Crystal, Space group, System, Theory, Lowest optical phonon frequency at Γ (imaginary shown as negative) [cm⁻¹]
CaF2-type CoSi2, -, +0.75% (001) biaxial strain, PBE, 315.6
ordered HgS0.5Te0.25Se0.25, #115, -, Stillinger-Weber (force field), 23.06